{"formula": "N2(ads) on NH-precovered Ir(211) with a NH areal density of 9.1 × 10^14 cm⁻²", "case": "1.09 nm² cell", "xc": "r²SCAN+rVV10//rev-vdW-DF2", "remark": "the same calculation in rev-vdW-DF2 missed its lab check on clean surfaces; the layer rearranges into a higher form than its reference, and a lower one may exist", "binding energy to the surface (negative if bound) [eV]": -0.43, "ΔE_ads relative to the clean surface (positive = weaker adsorption) [eV]": 0.70}
{"formula": "amorphous phase of In-Ga-Zn-O with 3:1:2 cation stoichiometry", "case": "O atom (bonded to 1 In, 1 Ga and 1 Zn; to 1 In, 2 Ga and 1 Zn without the defect; 2.06 Å from the defect) at an O vacancy (charge +2; the missing O was bonded to 1 In, 1 Ga and 1 Zn; nearest metals Zn at 1.8 Å, Ga at 2.0 Å, In at 2.6 Å, In at 3.3 Å and In at 3.4 Å)", "xc": "LAK on r²SCAN geometries", "remark": "such values missed their lab check; a learned potential made the glass; the structure isn't a minimum in HSE06", "¹⁷O quadrupolar coupling constant C_Q [MHz]": 6.02}
{"formula": "diamond-cubic Ge", "sg": "Fd-3m", "case": "Pd_Ge, at the measured lattice, charge -2, atom: Ge with 1 Pd at 2.37 Å and 3 Ge at 2.42 to 2.49 Å, 2.4 Å from the defect", "xc": "r²SCAN ΔSCF", "remark": "such values missed their lab check; the ground state's spin is unsure; one k-point can split like atoms by about 0.3 eV", "EB(Ge 2p) − EB(Ge 2p, perfect crystal) [eV]": -0.73, "initial-state Ge 2p binding-energy shift with respect to the pristine crystal [eV]": -0.60, "final-state contribution to the Ge 2p core-level shift relative to the perfect crystal [eV]": -0.13}
{"formula": "H-passivated Si(110) (one H per top-layer Si)", "case": "recoil ejection of H from the surface, kick 25° from the outward normal at a random open azimuth to the H atom, which has 1 H-Si bond to the surface and is outermost, 1.25 nm² cell at 0 K, one trajectory after a recoil of 3.763 eV", "xc": "r²SCAN molecular dynamics", "change in potential energy ΔU at t = 2.47 fs [eV]": 1.08, "change in potential energy ΔU at t = 5.16 fs [eV]": 2.30, "change in potential energy ΔU at t = 10.52 fs [eV]": 3.10, "change in potential energy ΔU at t = 21.75 fs [eV]": 3.44, "change in potential energy ΔU at t = 46.34 fs [eV]": 3.52}
{"formula": "a-InZnO (In:Zn = 2:1)", "case": "hydroxyl's O at an O vacancy holding two H (charge +2)", "xc": "r²SCAN", "remark": "such values missed their lab check; a learned potential made the glass; some sites include a lasting rearrangement of the glass", "absolute value of C_Q(¹⁷O), averaged over 8 sites [MHz]": 5.40, "minimum absolute nuclear quadrupole coupling constant C_Q of oxygen-17 among 8 sites [MHz]": 3.18, "maximum magnitude of the ¹⁷O quadrupolar coupling constant C_Q over 8 sites [MHz]": 6.31, "1σ scatter of absolute ¹⁷O C_Q values over 8 sites [MHz]": 1.14}
{"formula": "MoSi2", "sg": "I4/mmm", "case": "Ir_Mo, rich limits set by the pure elements or spontaneous vacancies, ignoring other compounds", "xc": "r²SCAN", "remark": "not checked against measurements; may not be converged with the cell's size", "Ir impurity formation energy in the Mo-rich limit, referenced to bulk Ir [eV]": 1.27, "Ir impurity formation energy in the Si-rich limit, referenced to bulk Ir [eV]": -0.14}
{"formula": "HCOOH* → CHOH* + O* on Mo(110) precovered with 5.3 I/nm²", "case": "1.12 nm² cell", "xc": "optB88-vdW//rev-vdW-DF2", "remark": "the same calculation in rev-vdW-DF2 missed its lab check on clean surfaces' barriers; any barrier to entering the layer is left out", "ETS relative to the gas-phase reactant [eV]": -0.67}
{"formula": "substitutional fluorine impurity (F_O) in amorphous In-Ga-Zn-O of composition In:Ga:Zn = 1:4:1", "case": "at an O site originally bonded to Ga at 1.81 Å, Ga at 1.93 Å, Ga at 1.94 Å, Fermi level at the conduction band minimum, against ½F2 and ½O2", "xc": "HSE06 (relaxed in HSE06)", "remark": "a learned potential made the glass; not checked against measurements; one site in one model", "defect formation energy E^f[X^q] for q = +1 [eV]": -0.25}
{"formula": "amorphous Ga2O3", "case": "one triplet O2 molecule, at one cell's lowest site, centred 2.37 Å from the nearest atom of the undisturbed glass, closest contact O to O 2.39 Å, at rest", "xc": "r²SCAN+rVV10", "remark": "a learned potential made the glass; the search can miss sites where the gas takes an electron or reacts", "ω_harm of the guest (highest mode, fixed host) [cm⁻¹]": 1570, "harmonic vibrational frequency of the guest's 2nd highest mode with the glass atoms frozen [cm⁻¹]": 260, "rigid-host harmonic frequency ω of guest mode 3 (in descending order of frequency) [cm⁻¹]": 200, "harmonic vibrational frequency of the guest's 4th highest mode with the glass atoms frozen [cm⁻¹]": 170, "harmonic vibrational frequency of the guest's 5th highest mode with the glass atoms frozen [cm⁻¹]": 160, "harmonic vibrational frequency of the guest's 6th highest mode with the glass atoms frozen [cm⁻¹]": 120}
{"formula": "N on O's site near the interface of amorphous HfO2 on amorphous InGa3Zn2O8", "case": "1.9 Å into the amorphous HfO2 from interface 1, at a site bonded to 3 Hf + 1 Zn", "xc": "HSE", "remark": "one site in one model; one charge is only metastable; includes a wider rearrangement of the stack; not converged with the cell's size; this method missed its lab check", "vertical CTL (+3 → +4) referenced to the VBM of a-InGa3Zn2O8 [eV]": 1.40, "relaxation energy after the vertical transition from charge +3 to +4 [eV]": 1.67, "ΔQ between the relaxed geometries of charge states +4 and +3 [amu^½ Å]": 6.0}
{"formula": "perovskite SrTiO3 with 4 Sr replaced by Ca in a supercell of 8 formula units", "case": "one quasi-random cell, (111) film clamped to the lattice of SrRuO3, space group P1", "xc": "DFT-LDA", "remark": "not checked against measurements", "average in-plane stress (tensile positive) [GPa]": 3.9, "applied biaxial strain (positive for tension) [%]": 1.09}
{"formula": "monoclinic HfO2", "case": "Ba_Hf–v_O center, charge -3, spin 1/2, on the O site with 3 Hf at a mean 2.08 Å, about C1 symmetry, nucleus: Hf with 7 O at 2.11 to 2.24 Å, 3.23 Å from the atom with the most spin", "xc": "PBEsol on HSE06 geometries", "remark": "hardly checked against measurements for such a metal; the orbital term is left out, and may be large; the isotropic part lacks core polarization", "isotropic hyperfine coupling constant of ¹⁷⁷Hf [MHz]": -5.82, "¹⁷⁷Hf dipolar HFC A_dip (A∥ = A_iso + 2A_dip) [MHz]": 3.51}
{"formula": "a free-standing (011) film of 8 cation layers cut from polar orthorhombic (Pca21) Hf0.5Zr0.5O2", "case": "polar axis c, Hf and Zr in alternate planes, at +1.5% biaxial strain, bare", "xc": "one-shot HSE06 on r²SCAN+rVV10 orbitals and geometries", "remark": "not checked against measurements; includes the effect of the field from its faces' net charge; it may have no barrier to the lower form; only metastable", "surface excess energy per unit area, averaged over both sides and referenced to the equally strained crystal [J/m2]": 1.726, "relative energy (unstrained monoclinic P21/c bulk taken as zero) [meV per cation]": 602.7}
{"formula": "gaseous CoCp(NMe3)", "case": "name: (cyclopentadienyl)(trimethylamine)cobalt", "xc": "B2GP-PLYP-D3(BJ)//ωB97X-D3(BJ)", "remark": "not checked against measurements", "vertical ionisation energy (VIE) [eV]": 5.94, "adiabatic IE [eV]": 5.91}
{"formula": "hydroxylated α-Al2O3(0001), with 15.3 bridging OH per nm²", "case": "band of the O-H stretch of weakly hydrogen-bonded OH bonded to two Al (the higher in wavenumber of 2 such; one mode per cell) at the reacting site after the step O-SiMe3* + Al2Me6 → O-Al2Me5* + SiMe4 (earlier: SiMe3(NMe2) binds at O-H and loses NMe2 as HNMe2), 1.4 nm² cell", "xc": "r²SCAN+rVV10", "remark": "not checked against measurements; the product may have lower forms", "infrared intensity per cell for polarization perpendicular to the surface [km/mol]": 30}
{"formula": "IrO2", "sg": "P42/mnm", "case": "one Cl atom captured by the Ir monovacancy, Cl next to 4 O, including the vacancy's formation, Cl taken from HCl with release of H2, removed Ir referred to the pure element", "xc": "r²SCAN+rVV10 on rescaled r²SCAN geometries", "remark": "not checked against measurements", "energy of solution ΔE_sol (ZPE not included) [eV]": 6.94, "E_sol incl. r2SCAN ZPE [eV]": 6.94}